formula, symmetry, method, remark, formation enthalpy [eV per atom]
Al2CTe, P-4m2, mBEEF, -, -0.16
TiNiCuAl, P6_3mc, GGA-PBEsol, -, -0.44
RbMgTlF4, I4mm, rev-vdW-DF2, -, -2.88
HgZn5Se6, P3m1, r²SCAN, -, -0.73
YSc2Rh3Ni3In3, Imm2, r²SCAN, -, -0.61
EuMn2Sb2, P3m1, MACE-MPA-0 (machine-learned potential), -, -0.24
Ti4CN3, Amm2, GGA-PBEsol, -, -1.23
Sc4PtAg3, P4/mmm, GGA-PBEsol, -, -0.54
CaLaAsS, R3m, RPA@r²SCAN, -, -1.97
Mo2PtS6, C2/m, rVV10, -, -0.67
HgZnTe2, P-4m2, LAK, doubtful: it includes the strain energy of another functional's geometry, -0.29
K5AuI4, C2/m, BLYP, doubtful: it includes the strain energy of another functional's geometry, -1.41
Ca3Ag2Ge, P4/mmm, r²SCAN+SOC, -, -0.41
Au3Ge, Pm-3m, r²SCAN+D3(BJ)+SOC, -, 0.18
W5Ru3, Pm, PBEsol+SOC, doubtful: it includes the strain energy of another functional's geometry, 0.16
W2IrPt, P4/mmm, LDA, -, -0.28
ZrTi2N3, P-6m2, HSE, -, -1.70
Bi2H2ClI3, P3m1, LDA, -, -0.48
MgZn2Se2Te, Imm2, vdW-DF-C09, doubtful: it includes the strain energy of another functional's geometry, -0.67
Mg3Ir2RhAl3, P-62m, HSE, -, -0.67
V3PdCu, I4mm, MS-B86bl, -, -0.14
LuCuS2, P-421m, PET-OMAD-S (machine-learned potential), -, -1.25
Pb4ZnS3Se2, I4mm, r²SCAN+SOC, doubtful: it includes the strain energy of another functional's geometry, -0.53
NbVSe5, Pnma, r²SCAN, -, -0.42